DFT results

Ga2VO4 in P4122, No. 91, temperature: 300, grain: 50 by Boltzmann equation in PET-OMat, on a structure that the potential relaxed and DFT didn't → mode-averaged relative phonon linewidth ⟨Γ/ω⟩ (MLFF + BTE, 300 K) 1.13 %, off-diagonal share of the lattice thermal conductivity at room temperature in an MLIP-based BTE calculation 2.90 %, four-phonon scattering fraction for heat-carrying phonons at room temperature (BTE, MLIP) 2.6 %, κ-weighted median phonon MFP (MLIP, BTE, 300 K) 131.2 nm
Li2Cr2TiO6 in C2/m, No. 12, temperature: 300 by Boltzmann equation in PET-OMat, on a structure that the potential relaxed and DFT didn't → mode-averaged relative phonon linewidth ⟨Γ/ω⟩ (MLFF + BTE, 300 K) 8.25 %
Cs2AgYBr6 in I4/m, No. 87, temperature: 300 by Boltzmann equation in PET-MAD, on a structure that the potential relaxed and DFT didn't → mode-averaged relative phonon linewidth ⟨Γ/ω⟩ (MLFF + BTE, 300 K) 27.35 %
MgAlCrO4 spinel in Imma, No. 74, temperature: 300 by Boltzmann equation in PET-OMat, on a structure that the potential relaxed and DFT didn't → mode-averaged relative phonon linewidth ⟨Γ/ω⟩ (MLFF + BTE, 300 K) 0.65 %, off-diagonal share of the lattice thermal conductivity at room temperature in an MLIP-based BTE calculation 1.55 %, four-phonon scattering fraction for heat-carrying phonons at room temperature (BTE, MLIP) 2.6 %, κ-weighted median phonon MFP (MLIP, BTE, 300 K) 113.8 nm
Mn3WO6 in R-3, temperature: 300 by Boltzmann equation in PET-OMat, on a structure that the potential relaxed and DFT didn't → mode-averaged relative phonon linewidth ⟨Γ/ω⟩ (MLFF + BTE, 300 K) 5.57 %, off-diagonal share of the lattice thermal conductivity at room temperature in an MLIP-based BTE calculation 29.83 %, four-phonon scattering fraction for heat-carrying phonons at room temperature (BTE, MLIP) 8.4 %, κ-weighted median phonon MFP (MLIP, BTE, 300 K) 12.4 nm
iron(III) oxybromide in Pmmn, No. 59, temperature: 300, grain: 20 by Boltzmann equation in PET-OMat, on a structure that the potential relaxed and DFT didn't → mode-averaged relative phonon linewidth ⟨Γ/ω⟩ (MLFF + BTE, 300 K) 3.06 %, off-diagonal share of the lattice thermal conductivity at room temperature in an MLIP-based BTE calculation 1.28 %, four-phonon scattering fraction for heat-carrying phonons at room temperature (BTE, MLIP) 10.1 %, κ-weighted median phonon MFP (MLIP, BTE, 300 K) 60.4 nm
CuMnVO4 in Cmcm, temperature: 300 by Boltzmann equation in PET-OMat, on a structure that the potential relaxed and DFT didn't → mode-averaged relative phonon linewidth ⟨Γ/ω⟩ (MLFF + BTE, 300 K) 26.20 %
Ti2CSe in P63/mmc, temperature: 300 by Boltzmann equation in PET-MAD, on a structure that the potential relaxed and DFT didn't → mode-averaged relative phonon linewidth ⟨Γ/ω⟩ (MLFF + BTE, 300 K) 0.52 %, off-diagonal share of the lattice thermal conductivity at room temperature in an MLIP-based BTE calculation 0.52 %, four-phonon scattering fraction for heat-carrying phonons at room temperature (BTE, MLIP) 9.3 %, κ-weighted median phonon MFP (MLIP, BTE, 300 K) 45.4 nm
Gd3InO6 in R-3, No. 148, temperature: 300 by Boltzmann equation in PET-OMat, on a structure that the potential relaxed and DFT didn't → mode-averaged relative phonon linewidth ⟨Γ/ω⟩ (MLFF + BTE, 300 K) 2.15 %, off-diagonal share of the lattice thermal conductivity at room temperature in an MLIP-based BTE calculation 6.23 %, four-phonon scattering fraction for heat-carrying phonons at room temperature (BTE, MLIP) 3.3 %, κ-weighted median phonon MFP (MLIP, BTE, 300 K) 81.8 nm
Ca2VCl6 in C2/m, No. 12, temperature: 300 by Boltzmann equation in PET-OMat, on a structure that the potential relaxed and DFT didn't → mode-averaged relative phonon linewidth ⟨Γ/ω⟩ (MLFF + BTE, 300 K) 2.70 %, off-diagonal share of the lattice thermal conductivity at room temperature in an MLIP-based BTE calculation 4.00 %, four-phonon scattering fraction for heat-carrying phonons at room temperature (BTE, MLIP) 14.0 %, κ-weighted median phonon MFP (MLIP, BTE, 300 K) 18.7 nm
La2NiTiO6 in R-3, No. 148, temperature: 300 by Boltzmann equation in PET-OMat, on a structure that the potential relaxed and DFT didn't → mode-averaged relative phonon linewidth ⟨Γ/ω⟩ (MLFF + BTE, 300 K) 8.90 %
Sn2Te3 in R-3m, No. 166, temperature: 300 by Boltzmann equation in PET-MAD, on a structure that the potential relaxed and DFT didn't → mode-averaged relative phonon linewidth ⟨Γ/ω⟩ (MLFF + BTE, 300 K) 1.40 %, off-diagonal share of the lattice thermal conductivity at room temperature in an MLIP-based BTE calculation 1.95 %, four-phonon scattering fraction for heat-carrying phonons at room temperature (BTE, MLIP) 9.3 %, κ-weighted median phonon MFP (MLIP, BTE, 300 K) 43.7 nm
Sc2IrO6 in P42/mnm, No. 136, temperature: 300 by Boltzmann equation in PET-OMat, on a structure that the potential relaxed and DFT didn't → mode-averaged relative phonon linewidth ⟨Γ/ω⟩ (MLFF + BTE, 300 K) 2.02 %, off-diagonal share of the lattice thermal conductivity at room temperature in an MLIP-based BTE calculation 3.05 %, four-phonon scattering fraction for heat-carrying phonons at room temperature (BTE, MLIP) 4.2 %, κ-weighted median phonon MFP (MLIP, BTE, 300 K) 67.7 nm
wolframite-type manganese molybdate, temperature: 300, grain: 20 by Boltzmann equation in PET-OMat, on a structure that the potential relaxed and DFT didn't → mode-averaged relative phonon linewidth ⟨Γ/ω⟩ (MLFF + BTE, 300 K) 2.70 %, off-diagonal share of the lattice thermal conductivity at room temperature in an MLIP-based BTE calculation 9.16 %, four-phonon scattering fraction for heat-carrying phonons at room temperature (BTE, MLIP) 5.3 %, κ-weighted median phonon MFP (MLIP, BTE, 300 K) 10.2 nm